First-principles data

With DFT (r2SCAN), we obtain for orthorhombic ordered Mg0.25Zn0.75S0.25Te0.75 (space group Amm2) a ΔH_f of -0.70 eV atom⁻¹.
Calculations on Sr substituting for Lu in fergusonite LuNbO4 (space group C2/c) (1 in 4) with hybrid DFT (HSE06) (remark: doubtful: it includes the strain energy of another functional's geometry) yield a ΔE_sub of 5.32 eV.